- Na2Te2AsPO10 (space group P1): PBEsol+D3(BJ) (remark: doubtful: it includes the strain energy of another functional's geometry) mixing enthalpy with respect to P$\bar{1}$ NaTePO$_5$ and P$\bar{1}$ NaTeAsO$_5$ 3.289 meV atom⁻¹